Formula  Symmetry  Case  Theory  Remark  Result
VTiSi₄  C2/m, No. 12  neutral silicon-site vacancy (v_Si) (next to 4 Si, 1 Ti and 3 V), 36-site supercell  DFT-PBEsol  doubtful: it relaxed to a cell whose proportions differ from the given one's by over 8%  DOS within ~0.4 eV of E_F 0.395 states/eV per atom
In2Pd4SnSbBi2  Cm  -  DFT (LDA)  -  DOS within ~0.4 eV of E_F 0.399 states/eV per atom
MnTe₂  Cmcm, No. 63  aluminum substitutional on manganese (Al_Mn), 1 out of 8  optB88-vdW  -  DOS within ~0.4 eV of E_F 0.399 states/eV per atom; spin polarisation of the electronic states near the Fermi level 7.61 %; total spin magnetic moment of the cell 3.103 Bohr magnetons; highest spin moment of any atom 3.325 Bohr magnetons
Nb₂Ta₄C₃  P31m, No. 157  neutral tantalum interstitial (Taᵢ), 27-site supercell  DFT-r2SCAN  -  DOS within ~0.4 eV of E_F 0.333 states/eV per atom
inverse Heusler CoFe₂Si  -  -  DFT-r2SCAN  -  DOS within ~0.4 eV of E_F 0.513 states/eV per atom; spin polarisation of the electronic states near the Fermi level -3.85 %; highest spin moment of any atom 2.826 Bohr magnetons
CoRuLaB₂  I-4m2, No. 119  neutral cobalt-on-ruthenium antisite (Co_Ru), 25-site supercell  DFT-r2SCAN  -  DOS within ~0.4 eV of E_F 0.386 states/eV per atom
NiRhMg₄  P4/mmm, No. 123  neutral nickel-site vacancy (V_Ni), 24-site supercell  DFT-r2SCAN  -  DOS within ~0.4 eV of E_F 0.400 states/eV per atom
MnCu₂AgSe₄  I-42m, No. 121  nickel substitutional on manganese (Ni_Mn), 1 out of 4  SOGGA11  -  DOS within ~0.4 eV of E_F 0.704 states/eV per atom; spin polarisation of the electronic states near the Fermi level 18.69 %; total spin magnetic moment of the cell 8.108 Bohr magnetons; highest spin moment of any atom 3.403 Bohr magnetons
ScYSe₂  P4/mmm, No. 123  -  DFT-HSE06  -  DOS within ~0.4 eV of E_F 0.502 states/eV per atom
θ-CuAl₂  -  -  MS2  -  DOS within ~0.4 eV of E_F 0.338 states/eV per atom
InAuPtSr  R3m, No. 160  neutral strontium-site vacancy (V_Sr), 32-site supercell  DFT-PBEsol  -  DOS within ~0.4 eV of E_F 0.406 states/eV per atom
CuSr₂O₃  Immm, No. 71  gallium substitutional on copper (Ga_Cu), 1 out of 5  DFT-HSE06  doubtful: the average over energy may be far from the value at the Fermi level itself, and can even change the other way  DOS within ~0.4 eV of E_F 0.106 states/eV per atom
Cu₄RhTa  F-43m, No. 216  neutral interstitial hydrogen atom (Hᵢ), 24-site supercell  DFT-r2SCAN  -  DOS within ~0.4 eV of E_F 0.375 states/eV per atom
InAu₂Ni₂  C2/c, No. 15  mercury substitutional on gold (Hg_Au) (next to 2 Au, 2 In and 6 Ni), 1 out of 12  AM05  -  DOS within ~0.4 eV of E_F 0.657 states/eV per atom
inverse Heusler Mn2CoGe  F-43m  Zn substituting for Co, 25% Zn  WC  doubtful  DOS within ~0.4 eV of E_F 0.863 states/eV per atom; spin polarisation of the electronic states near the Fermi level 38.08 %; total spin magnetic moment of the cell 11.7 Bohr magnetons; highest spin moment of any atom 2.647 Bohr magnetons
Nb₁₀Si₇  P-31m, No. 162  arsenic substitutional on silicon (As_Si) (6-fold site), 1 out of 14  DFT-HSE06  -  DOS within ~0.4 eV of E_F 0.396 states/eV per atom
AlPd₂Y₂  P4/mbm, No. 127  -  DFT-HSE06  -  DOS within ~0.4 eV of E_F 0.492 states/eV per atom
La₆Ge₂AsTe₃  P-1, No. 2  neutral lanthanum-site vacancy (V_La) (next to 2 As, 1 Ge and 3 Te), 36-site supercell  DFT (LDA)  doubtful: the average over energy may be far from the value at the Fermi level itself, and can even change the other way  DOS within ~0.4 eV of E_F 0.347 states/eV per atom
PtPb3Bi  P42/mnm  Sn substituting for Bi, 1 in 8  revTPSS  -  DOS within ~0.4 eV of E_F 0.426 states/eV per atom
Fe₃TiC  Pm-3m, No. 221  niobium substitutional on titanium (Nb_Ti), 1 out of 8  DFT-r2SCAN  -  DOS within ~0.4 eV of E_F 0.546 states/eV per atom
YCuSi  P4/nmm  Ga substituting for Si, 1 in 8  HISS  -  DOS within ~0.4 eV of E_F 0.235 states/eV per atom
Cu₇Ge  Fm-3m, No. 225  neutral germanium-site vacancy (V_Ge), 32-site supercell  DFT-r2SCAN  -  DOS within ~0.4 eV of E_F 0.306 states/eV per atom
Mo₂NbVO₁₀  P4mm, No. 99  neutral interstitial carbon atom (Cᵢ), 28-site supercell  DFT-r2SCAN  -  DOS within ~0.4 eV of E_F 0.208 states/eV per atom; highest spin moment of any atom 0.647 Bohr magnetons
Cu₄PdSb  F-43m, No. 216  platinum substitutional on copper (Pt_Cu), 1 out of 16  DFT-PBEsol  -  DOS within ~0.4 eV of E_F 0.430 states/eV per atom